Computed values

Within DFT-PBEsol, Cu₅Au₅Sn₂ (space group #4) (superlattice with a 2 + 2 repeat) is found to have a formation energy from the elements of -0.03 eV per atom. BaPt₂CuAgAu (space group #66) (superlattice with a 1 + 1 repeat) was studied in AM05, where its electronic density of states near the Fermi level (within about 0.4 eV) equals 0.401 states/eV per atom.